Calculated properties

compound & space group & system & measured & theory & remark & result \\
\hline
hexagonal Li3Bi (trilithium bismuthide) & #194 & (0001)-oriented surface, 12.7-Å-thick slab & bulk Li3Bi (Fm-3m): band gap 0.7 eV (thermal gap) & HSE06 & - & calculated band-gap energy 1.17 eV \\
cubic Mo3Ni & #221 & (111)-oriented surface, 8.8-Å-thick slab & - & PBE & doubtful: it includes the strain energy of another functional's geometry & E_surf 2.58 J m-2 \\